First-principles data

1. W(CO)6 adsorbed on fluorinated bixbyite Y2O3(111), with 3.1 bridging F per nm², coverage 0.52 per nm², intact: r2SCAN+rVV10 shortest bond from adsorbate C to surface Y 3.02 Å, shortest bond from adsorbate O to surface Y 2.35 Å, shortest bond from adsorbate C to surface O 1.36 Å, largest change in W-C bond length on adsorption 0.199 Å, largest change in C-O bond length on adsorption 0.114 Å